crystal  space group  case  experimental value  theory  remark  result
TiGaSi  Cmcm  uniaxial strain ∥ [010]: +1.6%  -  r2SCAN+SOC  -  mean atomic volume 15.1 Å^3/atom
Pt2Ni2CuRu3  Fmmm  -  -  GGA-PBEsol  -  average DOS within approximately ±0.4 eV of the Fermi level 1.416 states/eV per atom; shear modulus (VRH average) 120.4 GPa; Young's modulus E in the Hill approximation 315.6 GPa; highest Γ-point phonon frequency of the simulation cell 268.7 1/cm; E_mix (ref. PtNiCu2 and PtNiRu2, both P4/mmm) 47.97 meV atom⁻¹; ν (Hill average) 0.310
YHfNO2  I2_12_12_1  -  -  HSE  -  orientationally averaged effective hole mass (harmonic average) 0.964 m0
Ag2ZnSiSe4  Pc  -  -  GGA-PBEsol  -  formation enthalpy -0.35 eV atom⁻¹
Be2Hg5Te7  R3m  -  -  r²SCAN  -  mean atomic volume 31.8 Å^3/atom
B2NP  R3m  -  -  GGA-PBEsol  without LO-TO splitting  highest optical phonon frequency at Γ 987 1/cm
In3GaP3As  Pm  (001) plane strained biaxially by -2.25%  -  HSE  -  calculated direct band gap 1.235 eV; energy relative to the unstrained structure 11.30 meV atom⁻¹; mean in-plane normal stress in the tension-positive convention -3.272 GPa
Ti5TaAl2C4  P-3m1  -  -  MACE-MPA-0 (machine-learned potential)  -  mean atomic volume 12.8 Å^3/atom
Ni3In  P63/mmc  -  -  GGA-PBEsol  -  net magnetic moment μ 0.12 μB/atom
Mg2ScWS6  R3  -  -  PET-OMAD-S (machine-learned potential)  -  mean atomic volume 19.4 Å^3/atom
chalcopyrite CdSnAs2  -  -  thermal conductivity 4 W/(m K) (chalcopyrite, 300 K)  r²SCAN  -  lowest q = 0 optical phonon frequency ν_opt (minus sign if imaginary) 44.46 1/cm; isotropic average of the lattice thermal conductivity tensor at 300 K 9.132 W/mK; phonon thermal conductivity κ_ph in the plane normal to c at 300 K 9.099 W/mK; lattice thermal conductivity in the c direction at 300 K 9.198 W/mK; mean phonon thermal conductivity κ_ph at 300 K, excluding phonon-isotope scattering 9.289 W/mK
InGa2AsNSb  P1  -  -  r²SCAN  -  mean atomic volume 21.5 Å^3/atom
β-V2O5  P21/m  +2.4% uniaxial strain along [100]  -  PET-MAD-S 1.6+D3(BJ) (machine-learned potential)  -  lowest q = 0 optical phonon frequency ν_opt (minus sign if imaginary) 92.02 1/cm
SrLaInSn  F-43m  -  -  LAK  -  average DOS within approximately ±0.2 eV of the Fermi level 0.575 states/eV per atom; average v_F 6.217 10⁵ m/s
Zn4S3Te  R3m  -4.5% uniaxial strain along [0001]  -  Stillinger-Weber (force field)  -  lowest q = 0 optical phonon frequency ν_opt (minus sign if imaginary) 59.88 1/cm
LaLuP2  P4/mmm  -  -  GGA-PBEsol  -  in-plane ρ_0 × λ (⊥ c) 125.3 10⁻¹⁶ Ω m²; c-axis resistivity–mean free path product 73.10 10⁻¹⁶ Ω m²; ν (Hill average) 0.231; v_L (polycrystal) 4.844 km s⁻¹; transverse sound velocity v_t of the polycrystalline aggregate 2.863 km s⁻¹; Debye temperature from elastic constants 329.0 K
Ta5Mo2  R-3m  -  -  EAM (force field)  -  bulk modulus 207 GPa
Si2S  Cmcm  at 2 GPa  -  rVV10  without LO-TO splitting  highest optical phonon frequency at Γ 546 1/cm
CaCoCu2O4  P4/mmm  -  -  mTASK  -  average DOS within approximately ±0.2 eV of the Fermi level 0.373 states/eV per atom; spin polarization P close to the Fermi level -19.91 %; largest local spin magnetic moment μ_spin 2.659 μ_B
hexagonal-diamond Ge  P6_3/mmc  +3% [1-100] uniaxial strain, lateral dimensions fixed  -  GFN1-xTB (tight binding)  -  energy relative to the unstrained structure 7.616 meV atom⁻¹; uniaxial stress (tension positive) 3.249 GPa
Cs5AuO2S  P4/mmm  -  -  r²SCAN  doubtful  orientationally averaged effective hole mass (harmonic average) 1.897 m0
Pd4Ge  Cmmm  -  -  HSE  without LO-TO splitting  highest optical phonon frequency at Γ 242 1/cm
Ag2GeTe2S  Cmc21  -  -  PET-OMat-S+D3(BJ) (machine-learned potential)  -  lowest q = 0 optical phonon frequency ν_opt (minus sign if imaginary) 26.80 1/cm
Cd2Hg2ZnS5  R3m  -  -  GGA-PBEsol  -  mean atomic volume 23.8 Å^3/atom
TaAgGa2  P4/mmm  -  -  HSE  -  average DOS within approximately ±0.2 eV of the Fermi level 0.223 states/eV per atom; shear modulus (VRH average) 62.12 GPa; Young's modulus E in the Hill approximation 162.8 GPa; elastic stiffness c11 215.3 GPa; elastic stiffness c12 111.2 GPa; elastic stiffness c13 102.5 GPa
Cu3HgAl8  Pm-3m  -  -  GGA-PBEsol  -  bulk modulus 97 GPa
La3AuS6  P-1  -3.6% (001) biaxial strain, out-of-plane dimension fixed  -  GGA-PBEsol  -  calculated band gap 0.82 eV
Zr4NiCu3  P4/mmm  -  -  PET-OMat-S (machine-learned potential)  -  elastic stiffness c44 32.69 GPa; ν (Hill average) 0.411; v_L (polycrystal) 4.475 km s⁻¹; transverse sound velocity v_t of the polycrystalline aggregate 1.743 km s⁻¹; Debye temperature from elastic constants 228.1 K
Pd3In  Immm  -  -  HSE  -  average DOS within approximately ±0.4 eV of the Fermi level 0.282 states/eV per atom
CsCoO2  P4/nmm  -  -  MACE-MPA-0+D3(BJ) (machine-learned potential)  not the ground state  shear modulus (VRH average) 15.24 GPa; Young's modulus E in the Hill approximation 41.78 GPa; elastic stiffness c11 84.52 GPa; elastic stiffness c12 82.28 GPa; elastic stiffness c13 30.89 GPa; elastic stiffness c33 61.37 GPa
SrZnO2  Pnma  at 8 GPa  -  HSE06+BSE  -  refractive index at 589 nm including excitonic effects 2.060
Ba2TiSnO6  Fm-3m  -  -  HISS  -  calculated direct band gap 5.358 eV